Computed values

Within r²SCAN, the (01-12) surface of SrHf(BO3)2 in R-3 is found to have a γ_surf of 0.78 J/m².
Within Boltzmann equation in the hybrid HSE06, Gd2O6W in #19 is found to have a relative weight of the Wigner coherence term in κ_lat at 300 K (BTE with the HSE06 hybrid functional) of 13.15 % and a mean ratio of phonon linewidth to phonon frequency at 300 K from the Boltzmann equation with HSE06 force constants of 2.50 %.
The (110) surface of (H3O)2TiF6 in P41212 was studied in r2SCAN+rVV10, where its γ_surf equals 0.21 J/m².
ZnInAlTe4 in I-4 was studied in r²SCAN, where its D_calc equals 5.18 g/cm3, its energy above the convex hull of competing phases equals -1 meV/atom and its E_coh equals 2.91 eV atom⁻¹.
Fe3PW2 in #194 was studied in r²SCAN, where its calculated energy band gap equals 0.00 eV.
Within phonons at Γ and the response to a field (r2SCAN+rVV10), Cd2Se3Zn in #9 is found to have a relative permittivity εr (static, AMSET input) of 9.8 and an effective polar optical phonon energy ħω_po of 27 meV.
Ag2GaInSe4 in #82 was studied in AMSET without the carriers' screening of phonons (r2SCAN's bands fitted to HSE06's, with spin-orbit coupling), where its AMSET thermopower at n = 10¹⁹ cm⁻³ and T = 900 K equals -182 μV K⁻¹, its 1/τ_POP (electrons, pure crystal, 900 K) equals 81.3 per ps and its POP share of the total electron scattering rate at 900 K (pure crystal) equals 93 %.
Within r²SCAN, γ-Ca2O4Si (gap: HSE06, wavelength: 589, thickness: 500) is found to have a calculated Kane energy EP of the lowest direct interband transition of 0.00 eV.
In8LiPd6 in #148 was studied in r²SCAN, where its elastic shear modulus equals 41 GPa and its modulus of elasticity in tension equals 107 GPa.
Within r²SCAN, Ag2AlInTe4 in #82 is found to have an enthalpy of formation of -0.41 eV atom⁻¹.
AgGaSeTe in #9 was studied in r2SCAN+rVV10, where its largest principal value of the r2SCAN BTE lattice thermal conductivity tensor at 300 K equals 0.95 W/mK.
Within r2SCAN+rVV10, Pd3SbSn2 in #63 is found to have a width of the hyperbolic energy window of 0.00 eV, a chroma of 7, a lightness L* of 84.5, an a* (CIE 1976 L*a*b*) of -3, a CIE 1976 colour parameter b* of 7 and a minimum plasma frequency over polarization directions of 5.55 eV.